DFT results

Compound  System  Theory  Remark  Frozen-atom removal energy (to take neutral SiF far away with every atom frozen) [eV]
H-passivated Si(100)-2×1 (one H on every dimer atom) after H-to-F exchange at an areal density of 0.8 nm⁻²  recoil ejection of SiF from the surface, whole SiF group kicked along the outward surface normal, 3 Si–Si bonds to the surface, group's Si atom 1.51 Å below the topmost atom, 1.18 nm² cell, 0 K  r2SCAN+rVV10 on r2SCAN geometries  the same calculation in r2SCAN missed its lab check on differences between elements' cohesive energies  6.58